DFT results

Formula  System  Method  Remark  E_seg relative to a substitutional site in bulk NiSi (negative if bound) [eV]
Zn substitution for Ni at the (011) TB in MnP-type NiSi  solute on the Ni site 2.7 Å away from the interface plane, boundary area of 0.66 nm² per solute atom  r2SCAN  not checked against measurements  -0.05